crystal & space group & case & method & remark & result \\
\hline
hexagonal tungsten monocarbide & - & uniaxial strain ∥ [0001]: +2.4% & SevenNet-0 (machine-learned potential) & - & E$_{strain}$ 11.97 meV/atom; uniaxial stress (+ tensile, − compressive) 15.51 GPa \\
CdZn4Te5 & P3m1 & +2% biaxial strain in the (0001) plane & r²SCAN+rVV10 & - & E$_{strain}$ 7.013 meV/atom; average in-plane stress (σ$_{xx}$ + σ$_{yy}$)/2 (tensile > 0) 1.856 GPa \\
ordered Mg$_{0.5}$Hg$_{0.5}$Te & P$\bar{4}$m2, tetragonal & ε$_{biax}$ = -1% in the (001) plane & vdW-DF3-opt1 & - & E$_{strain}$ 0.771 meV/atom; average in-plane stress (σ$_{xx}$ + σ$_{yy}$)/2 (tensile > 0) -0.362 GPa \\
cubic indium monophosphide & F$\bar{4}$3m, cubic & uniaxial strain ∥ [110]: +2.4%, transverse dimensions constant & r2SCAN & - & E$_{strain}$ 5.444 meV/atom; uniaxial stress (+ tensile, − compressive) 2.767 GPa \\
Mg2Zn2S3Te & R3m & +1.5% biaxial strain in the (0001) plane & PBEsol & - & E$_{strain}$ 3.350 meV/atom; average in-plane stress (σ$_{xx}$ + σ$_{yy}$)/2 (tensile > 0) 1.522 GPa \\
ordered Rb0.5K1.5ZnAsH & #6 & uniaxial [001] strain of -1.2% & LDA & - & E$_{strain}$ 0.242 meV/atom; uniaxial stress (+ tensile, − compressive) -0.273 GPa \\
Pb4SnSe2Te3 & R3m & -4.5% biaxial strain in the (0001) plane, other dimensions held & r2SCAN & - & E$_{strain}$ 46.01 meV/atom; average in-plane stress (σ$_{xx}$ + σ$_{yy}$)/2 (tensile > 0) -5.564 GPa \\
HgZnS2 & Pna21 & +1% biaxial strain in the (001) plane & r2SCAN & - & E$_{strain}$ 1.684 meV/atom; average in-plane stress (σ$_{xx}$ + σ$_{yy}$)/2 (tensile > 0) 1.189 GPa \\
La2CrMoO8 & C2 & +1% uniaxial strain along [001] & r2SCAN & doubtful & E$_{strain}$ 0.264 meV/atom; uniaxial stress (+ tensile, − compressive) 0.640 GPa \\
half-Heusler TiPtGe & - & +3% (110) biaxial strain, out-of-plane dimension fixed & PBEsol & - & E$_{strain}$ 34.32 meV/atom; average in-plane stress (σ$_{xx}$ + σ$_{yy}$)/2 (tensile > 0) 9.865 GPa \\
ordered GeS$_{1.5}$Se$_{0.5}$ & Pm, monoclinic & ε$_{biax}$ = -1% in the (100) plane & rVV10 & - & E$_{strain}$ 2.085 meV/atom; average in-plane stress (σ$_{xx}$ + σ$_{yy}$)/2 (tensile > 0) -1.609 GPa \\
ordered BaSe$_{0.25}$Te$_{0.75}$ & Pmmm, orthorhombic & -2.4% (001) biaxial strain, out-of-plane dimension fixed & SevenNet-l3i5 (machine-learned potential) & - & E$_{strain}$ 9.737 meV/atom; average in-plane stress (σ$_{xx}$ + σ$_{yy}$)/2 (tensile > 0) -1.669 GPa \\
InAlSb2 & P-4m2 & +2% biaxial strain in the (001) plane & PBEsol & - & E$_{strain}$ 4.892 meV/atom; average in-plane stress (σ$_{xx}$ + σ$_{yy}$)/2 (tensile > 0) 1.292 GPa \\
wurtzite CdS & P63mc & +2% uniaxial strain along [11-20], other dimensions held & PBEsol & - & E$_{strain}$ 2.135 meV/atom; uniaxial stress (+ tensile, − compressive) 1.683 GPa \\
Cu2InGaSe4 & I-4 & +2% uniaxial strain along [110], other dimensions held & r2SCAN & - & E$_{strain}$ 3.070 meV/atom; uniaxial stress (+ tensile, − compressive) 2.078 GPa \\
LiCuSc2Se4 & I-42m & +5.4% shear strain between [100] and [001] & r²SCAN+D3(BJ)-ATM & - & E$_{strain}$ 3.263 meV/atom; shear stress 0.789 GPa \\